{"compound": "interstitial H in amorphous InGaZnO4 (cooled at 3 K/ps)", "system": "charge 0, with H bonded to Zn at 1.81 Å, Zn at 2.13 Å, and 2.35 Å from the nearest O", "method": "r2SCAN", "remark": "a learned potential made the glass", "net Bader charge of H [e]": -0.11}
{"compound": "periodic bulk crystal of InF₃", "space_group": "R-3c", "system": "etch reaction InF3(s) + 2 Hhfac(g) → InF(hfac)2(g) + 2 HF(g)", "method": "r2SCAN+rVV10", "total reaction energy per atom removed [eV]": 2.31}
{"compound": "free pair of neutral rubidium and hafnium atoms", "system": "zero of energy at infinitely separated atoms, lowest electronic state obtained", "method": "scalar-relativistic ωB97M-V", "remark": "not checked against measurements; lacks spin-orbit coupling, which matters here", "potential energy of interaction with the atoms 3 Å apart [eV]": 0.157}
{"compound": "BaCdGe", "space_group": "P63/mmc", "system": "r2SCAN structure", "method": "r2SCAN + spin-orbit coupling", "remark": "its Fermi surface is small, so slight doping could change this greatly", "Fermi velocity averaged over the Fermi surface [×10⁵ m/s]": 3.90}
{"compound": "bare TiN(100)", "system": "H2 adsorbed on a full inhibitor layer of ethanol (bound by EtOH → C2H5O* + ½ H2; 6.7 per nm²), 1.78 nm² cell", "method": "optB88-vdW//r2SCAN+rVV10", "remark": "r2SCAN+rVV10 missed its lab check on layers' densities and losses", "molecular ΔE_ads (negative for binding) [eV]": 0.03}
{"compound": "a free-standing (001) film of 3 cation layers cut from polar orthorhombic (Pca21) HfO2", "system": "polar axis c, with 2 H2O taken up on each face and 1 × (H⁺ taken off on the positive face and H⁺ added on the negative face) per 26 Å² cell", "method": "HSE06 on r2SCAN+rVV10 geometries", "remark": "this method missed its lab check; sensitive to the arrangement of H; the k-mesh can miss a band edge", "bulk-based ionization potential (IP) of the positive polar face [eV]": 6.89, "ionisation energy I from bulk E_v at the surface with negative bound charge [eV]": 6.35}
{"compound": "N-Ga3 dangling bond near the polar Al₀.₂₅Ga₀.₇₅N/SiO₂ interfaces", "system": "0.9 Å into the Al0.25Ga0.75N from interface 2, the N face, (000-1), of Al0.25Ga0.75N against SiO2, total charge 0, reaction: N• + H2 → N-H + H", "method": "RPBE", "remark": "one path at one site in one model; not checked against measurements", "energy of the reaction-path starting point relative to the neutral dangling bond and H₂ at infinite separation [eV]": 0.18, "relative energy of the final state (zero: separated neutral dangling bond and H₂ gas molecule) [eV]": 0.02, "ΔE_rxn (separated reactants → separated products) [eV]": -0.10}
{"compound": "gaseous BF(NH3)", "system": "name: amminefluoroboron", "method": "binary-encounter-Bethe (BEB) theory on Hartree-Fock orbitals with an ωB97M-V threshold", "remark": "not checked against measurements", "maximum total electron-impact ionization cross section [Å²]": 5.92, "electron kinetic energy at the ionisation cross-section peak (E_peak) [eV]": 82}
{"compound": "β-silicon carbide", "system": "Rh substitutional on Si, q = +1, defect density 1×10²⁰ cm⁻³, RTA at 300 K, without phonon-carrier scattering", "method": "PBEsol (partly with r2SCAN force constants) + T-matrix and Boltzmann transport", "remark": "the same calculation in r2SCAN missed its lab check on dopants that give free carriers; the defect's scattering is probably a little low; may not be converged in the phonon mesh; from a small supercell, whose images affect the defect strongly", "phonon frequency at 50% thermal conductivity accumulation [THz]": 2.8, "phonon mean free path ℓ at which the normalised accumulated κ is 50% [nm]": 520}
{"compound": "In-Ga-Zn oxide (amorphous, 10:1:1 metal atomic ratio)", "system": "In atom (with a share of the trapped electrons; neighbours O at 2.08, 2.11 and 2.17 Å; nearest metal In at 2.69 Å; 2.64 Å from the defect) at an O vacancy holding one H (charge -1; as H on metal; the missing O was bonded to 3 In; nearest metals In at 2.1 Å, In at 2.2 Å, In at 2.3 Å, In at 2.6 Å and In at 3.6 Å)", "method": "LAK ΔSCF on r2SCAN geometries", "remark": "not checked against measurements; a learned potential made the glass; it may ionize in a larger cell; metals trap two of the electrons, and in HSE06 such forms are almost never as stable as charge +1; without the cell's charged background, about 0.2 eV higher per unit of positive charge", "core-electron binding energy shift ΔCEBE of In 3d from the In mean in the defect-free film [eV]": -0.18}
{"compound": "F atom elimination from MnOF₂ upon gas-phase electron capture to leave the MnOF⁻ anion", "method": "PBE0-D3(BJ)//ωB97X-D3(BJ)", "remark": "not checked against measurements; the double hybrid and the other functionals disagree", "E_th (thermochemical, 0 K) [eV]": 1.76}
{"compound": "BO_ads → B_ads + O_ads on RhAl(110), Al/Rh-terminated", "method": "r2SCAN+rVV10//rev-vdW-DF2", "remark": "not checked against measurements", "energy change of the surface reaction, each species adsorbed on its own [eV]": 0.91}
{"compound": "bare NiAl(110)", "system": "Si atom (in Cl3Si; bonded to 3 Cl, and to Ni of the surface) of reacted SiCl4 (split into Cl3Si (on Al and Ni) and Cl (on Al and Ni)), coverage 1.08 per nm²", "method": "r2SCAN on r2SCAN+rVV10 geometries", "remark": "other products may be lower", "ground-state Bader charge of Si [e]": 2.00, "Bader charge on Si in the core-hole state, including the charge of the hole [e]": 1.24, "core-hole-induced increase in the adsorbate's Bader electron count (overestimates CT)": 1.05}
{"compound": "gas-phase silylation WH2Cp2 + SiH2Cl2 → WH(SiHCl2)Cp2 + H2", "method": "ωB97M-V//ωB97X-D3(BJ)", "κ_Eck at 100 °C for the highest-lying TS": 3.1, "κ_Eck at 200 °C for the highest-lying TS": 1.9, "κ_Eck at 300 °C for the highest-lying TS": 1.5, "κ_Eck at 400 °C for the highest-lying TS": 1.4}
{"compound": "MoO₂(NH₃)Br* → MoO₂Br* + NH₃* on the Mo/N-terminated β-Mo₂N(001) surface", "method": "harmonic transition-state theory on optB88-vdW//rev-vdW-DF2", "remark": "the same calculation in rev-vdW-DF2 missed its lab check on barriers", "log10 of the rate constant of the forward reaction in s⁻¹ at 200 °C": 5.7, "log10 of the rate constant of the forward reaction in s⁻¹ at 300 °C": 6.9, "log10 of the rate constant of the forward reaction in s⁻¹ at 400 °C": 7.8}
{"compound": "short-circuited TiB₂/wz-Al₀.₇₅Sc₀.₂₅N/TiB₂ heterostructure (B-terminated electrodes, all layers (0001)-oriented)", "system": "8 cation planes thick, ordered alloy with zigzag chains of the rarer cation, AlB2-type TiB2 strained to fit the film, abrupt single-domain model, planes counted from the interface that the polarization points away from", "method": "r2SCAN+rVV10", "remark": "not checked against measurements; the electrode is strained by up to 6.8%", "layer-projected DOS at the Fermi energy, cation layer 1 [per eV per cation]": 0.010, "layer-projected DOS at the Fermi energy, cation layer 2 [per eV per cation]": 0.00046, "layer-projected DOS at the Fermi energy, cation layer 3 [per eV per cation]": 4.4e-05, "layer-projected DOS at the Fermi energy, cation layer 4 [per eV per cation]": 1.1e-05, "layer-projected DOS at the Fermi energy, cation layer 5 [per eV per cation]": 3.7e-05, "layer-projected DOS at the Fermi energy, cation layer 6 [per eV per cation]": 0.00024}